Calculated properties

| Crystal | Symmetry | Case | Theory | Remark | Result |
|---|---|---|---|---|---|
| Pt_6 cluster on 1L-MoS2 | - | no reaction with the surface | HSE06+D3(BJ)//r²SCAN+rVV10 | the same calculation in r2SCAN+rVV10 missed its lab check; the program warned about an electronic state | energy of the heaped or upright form less the flat-lying form -0.93 eV |
| InGaZnO4 in a low-density amorphous state at 5.53 g/cm³ | - | O atom (of a hydroxyl; neighbours In at 2.20 Å (which has 4 O), In at 2.38 Å (6 O), In at 2.50 Å (5 O); H at 0.982 Å; 0.98 Å from the defect) at interstitial H (charge -1; as a hydroxyl; nearest metals Ga at 2.4 Å, In at 2.6 Å, In at 2.8 Å, Ga at 2.8 Å and In at 2.8 Å) | HSE06 ΔSCF on r²SCAN geometries | a learned potential made the glass; the structure isn't a minimum in HSE06; metals trap two of the electrons, and in HSE06 such forms are almost never as stable as charge +1; includes a lasting rearrangement of the glass; without the cell's charged background, about 0.2 eV higher per unit of positive charge | O 1s BE shift vs. mean O BE of the defect-free film 0.53 eV |
| fluorinated monoclinic HfO2(-111), with 18.3 F per nm² | - | band of the Hf-F stretch of F bonded to three Hf (mixed with the skeletal bend at Hf bonded to five F and four O; skeletal bend at Hf bonded to four F and three O; 5 modes per cell), computational cell 1.3 nm² in area | rev-vdW-DF2 | not checked against measurements; less sure, as it couples to atoms that were held | IIR per cell (E ⊥ surface) 9.3 km/mol |
| Cu(hfac)(cod) adsorbed on Al-terminated θ-CuAl2(001) | - | cod: 1,5-cyclooctadiene, hfac: hexafluoroacetylacetonate | detailed balance with unit sticking on rev-vdW-DF2 | this method missed its lab check on binding energies; a bond is so stretched that an adsorbate may be little more than its pieces; some starts fell apart, so it may be short-lived | log10 of the thermal desorption rate constant k_des in s⁻¹ at 200 °C -13.7; log10 of the thermal desorption rate constant k_des in s⁻¹ at 300 °C -7.9; log10 of the thermal desorption rate constant k_des in s⁻¹ at 400 °C -3.9 |
| propene adsorbed on bare Cu(111) | - | coverage 1.14 per nm², intact | r²SCAN+rVV10 | this method missed its lab check | ΔE_ads (negative means binding) -0.64 eV |
| reaction Ta((CH3)3CN)(NH3)* → Ta((CH3)3CN)(NH2)* + H* on N-terminated ε-TaN(10-11) | - | - | harmonic transition-state theory on optB88-vdW//rev-vdW-DF2 | the same calculation in rev-vdW-DF2 missed its lab check on barriers | log10 of the forward rate constant in s⁻¹ at 200 °C 7.7; log10 of the forward rate constant in s⁻¹ at 300 °C 8.5; log10 of the forward rate constant in s⁻¹ at 400 °C 9.1; 300 °C reverse rate constant per site at unit coverages, log10(k/s⁻¹) -7.1 |
| acidic hydrolysis of Si(SiH3)3–F (a cluster model for Si after halogen-based etching) at its Si–F bond by H3O⁺ in water | - | no further explicit waters, etchant at 1 mol/L, direct path with no adduct | DLPNO-CCSD(T)/CBS//B3LYP-D4 plus ωB97M-V/SMD solvation | this method missed its lab check; the change with temperature is unreliable; with so few waters the separated reactants lie too high, so the etchant seems too reactive | log10 k (Eyring, per bond, k in s⁻¹, 80 °C, 1 M etchant) -16.8; log10 k (Eyring, per bond, k in s⁻¹, 160 °C, 1 M etchant) -12.4 |
| single interstitial Li atom in a-Ti37Al27C36 | - | inserted into the largest voids, then relaxed, average over sites | RPBE on r²SCAN geometries | not checked against measurements; a learned potential made the glass | E_sol vs. bulk Li 0.18 eV |
| ion-pair dissociation of gaseous V(SH) into V⁺ and SH⁻ by electron impact | - | - | ωB97M-V//ωB97X-D3(BJ) | not checked against measurements | thermodynamic threshold (T = 0 K) 7.49 eV |
| breaking of the Ge-O bond in a cluster model of GeO2, Ge(OH)3-OGeH3, by HF with H3O⁺ participation in the aqueous phase | - | 3 extra explicit H2O, [preassociated etchant] = 1 M, associative mechanism | ωB97M-V/C-PCM//B3LYP-D4 | this method missed its lab check | relative Gibbs energy of the post-reaction complex (25 °C, separated reactants as zero) 11.0 kJ mol⁻¹ |
| amorphous multicomponent oxide with In, Ga and Zn cations in a mole ratio of 1:1:4 | - | Ga atom (with a share of the trapped electrons; neighbours O at 1.81, 1.87 and 1.88 Å; nearest metal Ga at 2.71 Å; 1.64 Å from the defect) at an O vacancy (charge 0; the missing O was bonded to 2 Ga and 1 Zn; nearest metals Ga at 1.4 Å, Ga at 1.6 Å, Zn at 1.7 Å, Ga at 3.1 Å and Ga at 3.5 Å) | HSE06 on r²SCAN geometries | such values missed their lab check; a learned potential made the glass; the sign means little, as η is near 1 | ⁷¹Ga quadrupole coupling C_Q (eQV_zz/h) -9.9 MHz; asymmetry parameter η of the electric field gradient tensor 0.93 |
| clean ruthenium (0001) surface | - | reaction Hf(MeCp)2Me(OMe) → C14H19HfO* + H* (by C-H scission; Hf(MeCp)2Me(OMe) = methoxo(methyl)bis(methylcyclopentadienyl)hafnium) at a full inhibitor layer of acetic acid (bound by AcOH → C2H3O2* + ½ H2; 7.6 per nm²), less one molecule per cell,, supercell area 1.57 nm², p_gas = 10 Pa | transition-state theory on rev-vdW-DF2//r²SCAN+rVV10 | not checked against measurements; a product has no bond to the surface, and might desorb; assumes that the H is carried off; with estimated vibrations | log10 of the site-normalized net reaction rate in s⁻¹ at 150 °C, with competing channels neglected -21.0; log10 of the site-normalized net reaction rate in s⁻¹ at 250 °C, with competing channels neglected -17.9; log10 of the site-normalized net reaction rate in s⁻¹ at 350 °C, with competing channels neglected -15.7 |
| CH2OH* on Rh(111) | - | - | rev-vdW-DF2 | - | d_min(C–Rh), adsorbate C to surface Rh 2.06 Å; d_min(O–Rh), adsorbate O to surface Rh 2.23 Å; C–H bond length in the adsorbate 1.10 Å; C–O bond length in the adsorbate 1.46 Å; O–H bond length in the adsorbate 0.98 Å |
| initially unpassivated tungsten (110) surface with fluorine adsorbed to an areal density of 14.2 atoms/nm² | - | periodic surface cell, 0.85 nm² in area | r²SCAN+rVV10 | - | avg. Bader partial charge prior to modification, surface W binding 2 added F -0.07 e; mean atoms-in-molecules (AIM) Bader charge after the modification for surface W having 2 added F in its coordination shell 0.52 e; mean d(W–W) of intact back bonds, pre-modification, surface W receiving 2 added F 2.717 Å; final mean length of surviving W–W back bonds at surface W coordinated by 2 added F 2.706 Å |
| gas-phase ion-pair formation e⁻ + AlCl2(NHMe) → AlCl2⁻ + NHMe⁺ (rearranged) + e⁻ | - | - | r²SCAN-D4//ωB97X-D3(BJ) | not checked against measurements | thermodynamic threshold (T = 0 K) 8.08 eV |
| non-crystalline SiO2 with 4.1 surface OH groups per square nanometer | - | reaction [C5H13O2Si]* + Ru(tmm)(CO)3 → [C5H13O2Si]Ru(tmm)(CO)2* + CO (Ru(tmm)(CO)3 = tricarbonyl(trimethylenemethane)ruthenium) at a full inhibitor layer of trimethoxy(propyl)silane (bound by Si(nPr)(OMe)3 + H* → SiC5H13O2* + CH4O; 2.8 per nm²), 1.45 nm² of surface per supercell | HSE06-D3(BJ)//r²SCAN+rVV10 | not checked against measurements; one patch of a glass that a learned potential made; the slab has a lower form | energy change of reaction from isolated reactants to adsorbed products 1.18 eV |
| interstitial Na in amorphous SiOCN containing 11% H | - | EF at midgap | HSE06 on r²SCAN geometries | not checked against measurements; the glass is a bond-switching model | lowest-energy charge state 1 e |
| Al/Rh-terminated RhAl(110) with adsorbed CHCHCC | - | - | rev-vdW-DF2 | - | d_min(C–Rh), adsorbate C to surface Rh 1.99 Å; d_min(C–Al), adsorbate C to surface Al 2.18 Å; maximum C–C bond distance in the adsorbate 1.43 Å; C–H bond length in the adsorbate 1.10 Å |
| interstitial-type O defect near the boundary of non-crystalline HfO2 on non-crystalline InGaZn4O7 | - | 1.2 Å inside a-HfO2 from interface 1, coordinated by 2 O (q = +2) or by 2 Hf and 1 Zn (q = -2) | TASK | one site in one model; a metastable level in HSE06; the glass itself may hold the carrier; the defect moves or rebonds away from this site; the same calculation in HSE06 missed its lab check | (0/-1) charge transition level above the VBM of amorphous InGaZn4O7 0.93 eV |
| AlMe2Cl adsorbed on bare CoSi2(111), ending in a Si-Co-Si trilayer | - | molecular adsorption, coverage 0.91 nm⁻² | r²SCAN+rVV10 | at best metastable, as a reacted form is lower in r2SCAN+rVV10 | surface distortion energy 0.08 eV; adsorbate deformation energy 1.49 eV; adsorbate-surface interaction energy E_int at the adsorbed geometry -2.95 eV; nonlocal correlation contribution to the adsorption energy (dispersion) -0.42 eV |
| C | Fd-3m | interstitial C next to interstitial H, charge -1, Cs symmetry, local vibrational mode: the 3rd highest of 7 found about its light atoms, a bend or wag of H across its bond to C | PBEsol at r²SCAN's lattice | - | harm. freq. 1738 cm-1 |
| amorphous multicomponent oxide with In, Ga and Zn cations in a mole ratio of 1:1:2 | - | Zn atom (bonded to 4 O at 1.95 to 2.17 Å), pristine structure from quench run 4 | r2SCAN meta-GGA | such values missed their lab check; a learned potential made the glass | ⁶⁷Zn quadrupolar coupling constant C_Q 23.6 MHz; asymmetry parameter η of the electric field gradient tensor 0.58 |
| an adlayer of atomic N on Mo/Si-terminated tetragonal MoSi2(110) | - | 1.25 nm² cell | r²SCAN+rVV10//rev-vdW-DF2 | not checked against measurements; the surface itself rearranges | average formation energy per adsorbate with respect to N2 gas, 5.6 adsorbates/nm² -0.88 eV; average formation energy per adsorbate with respect to N2 gas, 8.0 adsorbates/nm² -0.69 eV |
| 4H-silicon carbide | - | Cl_C, 4H polytype, -1 charge state, C site with 4 Si neighbors at 1.88–1.90 Å | r2SCAN meta-GGA | - | average Bader charge of 2 Si atoms 2.2 Å from the defect center 2.72 e; Bader charge on a single Si atom at 2.6 Å from the defect centre, the lower of 2 distinct values there 1.87 e; Bader charge of one Si atom 2.6 Å from the defect center (higher value of the 2 types at that distance) 1.94 e; q_Bader(C) at 3.1 Å from the defect centre (mean of 7 atoms, lower-valued of 2 distinct sets there) -2.79 e; C Bader charge averaged over 5 atoms of the type with the higher signed value among 2 types 3.1 Å from the defect center -2.74 e; average Bader charge of 3 C atoms 5.4 Å from the defect center -2.75 e |
| the reaction N2H4* + Cl* → NH2NH* + HCl* on Mo(110) precovered with 8.9 Cl per nm² | - | 1.12 nm² cell | harmonic transition-state theory on RPBE//rev-vdW-DF2 | the layer rearranges into a higher form than its reference, and a lower one may exist; the barrier may be too high, as the path starts above the reactants' lowest state | common logarithm of the rate constant of the forward reaction in s⁻¹ per site, at 200 °C and unit coverages 12.4; common logarithm of the rate constant of the forward reaction in s⁻¹ per site, at 300 °C and unit coverages 12.7; common logarithm of the rate constant of the forward reaction in s⁻¹ per site, at 400 °C and unit coverages 13.0; 300 °C reverse rate constant per site at unit coverages, log10(k/s⁻¹) 5.1 |
| a-In-Ga-Zn-O (In:Ga:Zn = 5:1:3) containing an O_i defect | - | at a site where it rests at charge 0 as a peroxide ion, with O bonded to In at 2.15 Å, In at 2.15 Å, Ga at 2.33 Å, and O bonded to Ga at 1.91 Å, In at 2.51 Å | r2SCAN meta-GGA | a learned potential made the glass; not checked against measurements, and a related check on crystals missed; a single hole may be bound too weakly; one site in one model | effective correlation energy U_eff -0.30 eV |
| gas-phase reaction HfCl3(NHMe) → HfHCl3 + HN=CH2 | - | - | CCSD(T)//PBE0-D3(BJ) | not checked against measurements | reaction enthalpy ΔHr at T = 298 K 236.6 kJ mol⁻¹ |
| non-crystalline In-Ga oxide of metal composition In:Ga = 1:1 | - | H atom (of a hydroxyl; nearest O at 0.975 and 1.88 Å; its O has In at 2.18 Å (which has 6 O), In at 2.24 Å (6 O), In at 2.61 Å (5 O)) at interstitial H (charge -1; as a hydroxyl; nearest metals In at 2.4 Å, In at 2.5 Å, Ga at 2.8 Å, In at 2.9 Å and In at 3.0 Å) | r2SCAN meta-GGA | such values missed their lab check, which had only other elements; a learned potential made the glass; it may ionize in a larger cell; metals trap two of the electrons, and in HSE06 such forms are almost never as stable as charge +1; includes a lasting rearrangement of the glass | C_Q(²H) 0.266 MHz; asymmetry parameter η of the electric field gradient tensor 0.10 |
| gas-phase dissociative electron attachment e⁻ + B(iPr)Cl2 → B(iPr)Cl⁻ + Cl | - | - | B2GP-PLYP-D3(BJ)//ωB97X-D3(BJ) | not checked against measurements | thermodynamic threshold (T = 0 K) 4.56 eV |
| HfO2 (Pbcn, SG 60) with lanthanum at 6.25% of cation sites, charge neutrality being kept by oxygen vacancies at 1.56% of oxygen sites | - | σ = 0, single SQS configuration, Hf30La2O63 | DFT (PBEsol) | not checked against measurements | relative energy (polar Pca2_1 phase = 0) 73.0 meV per formula unit |
| Ce-doped Pbcn HfO2 (6.25 cat.% Ce) | - | Hf30Ce2O64 SQS supercell, one configuration, matched to the polar phase's (001) plane at +2% biaxial strain, own lowest-energy orientation | DFT (PBEsol) | not checked against measurements | smallest of the three pseudocubic lattice parameters 5.146 Å; median of the three pseudocubic lattice parameters 5.352 Å; longest pseudocubic lattice parameter 5.531 Å |
| β-silicon nitride | - | P_Si-H_i, charge +1, spin 1/2, about C1 symmetry, nucleus: Si with 4 N at 1.72 to 1.78 Å, 2.7 Å from the atom with the most spin, mean of 2 alike | DD-PBE0 on HSE06 geometries | this charge is never the stable one | ∫(ρ↑ − ρ↓) dV over the atom's Voronoi cell -0.001 electrons |